Mg₂LaSi₂ [P4/mmm] / PBEsol / density of states within about 0.4 eV of the Fermi level: 0.344 states/eV per atom
GaAlSeS [P-3m1], neutral sulfur monovacancy (V_S), simulation box of 32 atoms / HSE06+D3(BJ) (remark: doubtful: the cell, or its vacuum, may be too small for this result) / calculated widest gap near the Fermi level: 1.357 eV / calculated gap between filled and empty levels: 1.357 eV
Fe₄Pt₄Pd₂MnNi₅ [P2/m] / PBEsol / formation energy: -0.10 eV/atom
Ti3As [I-4] / r²SCAN+D3(BJ)-ATM / density of states within about 0.4 eV of the Fermi level: 0.787 states/eV per atom
Y₂Sc₂Sb₃Te [Cmmm] / SG4 (remark: doubtful: it includes the strain energy of another functional's geometry) / formation energy: -1.11 eV/atom
Ga8Te5Se2S [Pm] / rev-vdW-DF2 / formation energy: -0.41 eV/atom
Al₂PAs [R3], germanium replacing phosphorus (Ge_P) (site 1 of 2), 1/8 substitution / HSE06 / calculated widest gap near the Fermi level: 0.798 eV / calculated gap between filled and empty levels: 0.000 eV
Sr₂Pd(101) slab [I4/mcm], d_slab = 10.1 Å / LDA / density of states within about 0.2 eV of the Fermi level: 0.542 states/eV per atom
HfAl₂Ga [F222] / AM05 / reflectance at 589 nm: 52.92 % / refractive index at 589 nm: 5.260 / refractive index at 193 nm: 0.913 / extinction coefficient at 193 nm: 2.805
Co₂PtNi₂ [R-3m] / PBEsol / density of states within about 0.2 eV of the Fermi level: 1.218 states/eV per atom / spin polarisation near the Fermi level: -72.95 % / shear modulus (Hill average): 116.4 GPa / Young's modulus (Hill average): 300.3 GPa / elastic constant C11: 436.8 GPa / elastic constant C12: 165.9 GPa
TlHF₂(100) slab [I4/mcm], d_slab = 11.7 Å / r2SCAN / surface energy: 0.17 J/m2
Hf₅Cr₃Zn₄N₄ [Cm] / PBEsol (remark: doubtful: the cell and its end members may not have kept one structure) / energy of mixing from Cr2ZnN and Hf2ZnN in the P63/mmc structure: 37.69 meV/atom